We ran OFR2 on substitutional Sc on the Ti site (Sc_Ti) in rhombohedral ordered Hf₀.₇₅Ti₀.₂₅Al₂ (space group R3m, rhombohedral) (substitution level 1/4) and found that its near-Fermi-level density of states (DOS, window half-width ≈ 0.4 eV) is 0.385 states/eV per atom.
When a neutral missing Pt atom (v_Pt) in hexagonal IrMg₄PtSi₂ (space group P-6m2, hexagonal) (32-atom host supercell) is calculated with rSCAN, the near-Fermi-level density of states (DOS, window half-width ≈ 0.4 eV) is 0.210 states/eV per atom.
When a neutral missing In atom (v_In) in trigonal In₃La₃Pt₂Rh (space group P31m, trigonal) (27-atom host supercell) is calculated with vdW-DF2, the near-Fermi-level density of states (DOS, window half-width ≈ 0.4 eV) is 0.738 states/eV per atom.
When neutral interstitial Ni (Niᵢ) in tetragonal As₂BaIrNi (space group I-4m2, tetragonal) (25-atom host supercell) is calculated with GGA-PBEsol, the near-Fermi-level density of states (DOS, window half-width ≈ 0.4 eV) is 0.666 states/eV per atom.
We ran r²SCAN on a neutral Ba vacancy in Ba2ZrFeO6 (space group I4/mmm) (30-atom cell) and found that its near-Fermi-level density of states (DOS, window half-width ≈ 0.4 eV) is 0.139 states/eV per atom, its electron spin polarization in an energy window around E_F is 69.77 %, its net spin magnetization integrated over the cell is 10 μB and its highest spin moment of any atom is 2.990 μB.
We ran GGA-PBEsol on monoclinic BiInOSc₄ (space group P2₁/m, monoclinic) (remark: doubtful: it relaxed to a cell whose proportions differ from the given one's by over 8%) and found that its near-Fermi-level density of states (DOS, window half-width ≈ 0.4 eV) is 0.788 states/eV per atom.
We ran HISS on substitutional Se on the S site (Se_S) (site 4 of 10) in trigonal Hf₂NbS₁₀Zr₂ (space group P3m1, trigonal) (substitution level 1/30) and found that its near-Fermi-level density of states (DOS, window half-width ≈ 0.4 eV) is 0.143 states/eV per atom.
We ran r²SCAN on substitutional Cd on the In site (Cd_In) in hexagonal ordered PdIn₀.₅Ga₀.₅ (space group P6₃/mmc, hexagonal) (substitution level 1/8) and found that its near-Fermi-level density of states (DOS, window half-width ≈ 0.4 eV) is 0.301 states/eV per atom.
We ran r2SCAN+rVV10 on substitutional Bi on the S site (Bi_S) (site 7 of 7) in trigonal S₇SeSnW₃ (space group P3m1, trigonal) (substitution level 1/21) and found that its near-Fermi-level density of states (DOS, window half-width ≈ 0.4 eV) is 0.188 states/eV per atom.
We ran HSE on V4Pd3 (space group P6/mmm) and found that its near-Fermi-level density of states (DOS, window half-width ≈ 0.4 eV) is 0.722 states/eV per atom and its maximum zone-centre vibrational frequency of the computational cell is 386.0 cm⁻¹.
When a neutral missing Rh atom (v_Rh) (site 3 of 3) in tetragonal ordered LaRh₂Ga₁.₅Al₀.₅ (space group P-4m2, tetragonal) (30-atom host supercell) is calculated with r²SCAN, the near-Fermi-level density of states (DOS, window half-width ≈ 0.4 eV) is 0.538 states/eV per atom.
We ran HSE on tetragonal AsBaRu (space group P4/nmm, tetragonal) and found that its near-Fermi-level density of states (DOS, window half-width ≈ 0.4 eV) is 0.473 states/eV per atom.